First-principles data

r2SCAN meta-GGA gives the (001) surface plane of Ba-Ag-Zn compound Ba₄AgZn₃ in Pmm2 (Ba-terminated, with Ag beneath) an E_vac − EF of 2.10 eV.
r²SCAN with HSE06 band edges predicts that C vacancy in 21R-SiC in R3m (site 3a at 0 0 0.13) has a ZPL position for hole capture by a center of charge +1 of 1.72 eV, a Franck–Condon relaxation energy on hole trapping by the +1 charge state of 0.58 eV, an average phonon energy ⟨ħω⟩ for hole trapping at a defect of charge +1 of 65 meV, a Huang–Rhys factor (lower bound) for hole capture in the +1 charge state of 8.9, a classical barrier ΔEb for non-radiative hole capture in the +1 charge state of 0.56 eV and an Eem (radiative h⁺ capture, initial charge +1) of 1.14 eV.
r2SCAN meta-GGA predicts that the (100) surface plane of Mg-Ti-Al compound Mg₃Ti₂Al₁₈ in Fd-3m (MgAl₄-terminated, with 2 Al beneath and, on the other side, terminated by 2 Al, with 4 Al beneath) has an averaged surface energy E_surf of 1.28 J/m^2 and an average of the principal surface stresses (mean of both faces, tension positive) of 0.8 N/m.
r2SCAN meta-GGA gives the (100) surface plane of Pd₂Si (palladium silicide) in P4/nmm (terminated by half a plane of Pd₂Si, with Pd₂Si beneath) a tensile surface stress τ averaged over in-plane directions of -0.2 N/m.